DFT results

With r²SCAN, we obtain for Pd at infinite dilution in C$_2$InTi$_3$ MAX phase a Pd solution energy E$_{sol}$ of -0.57 eV, an E$_{sol}$(Pd) at the solubility limit of 0.26 eV and a Pd-induced volume change per dopant atom of -5.0 Å3.
Calculations on a dilute Pd solute in PtGe2 in Pnnm with r²SCAN yield a Pd solution energy E$_{sol}$ of -0.59 eV, an E$_{sol}$(Pd) at the solubility limit of 0.24 eV, a Pd-induced volume change per dopant atom of 0.2 Å3 and a binding energy between a vacancy and a solute Pd atom of 0.22 eV.
Calculations on Pd at infinite dilution in RhRu$_6$Ta$_5$ in Immm with r²SCAN yield a Pd solution energy E$_{sol}$ of -0.45 eV, an E$_{sol}$(Pd) at the solubility limit of 0.01 eV and a Pd-induced volume change per dopant atom of 1.0 Å3.
With r²SCAN, we obtain for Pd at infinite dilution in N$_2$ScTi in R$\bar{3}$m a Pd solution energy E$_{sol}$ of 2.91 eV, an E$_{sol}$(Pd) at the solubility limit of 2.97 eV and a Pd-induced volume change per dopant atom of 2.8 Å3.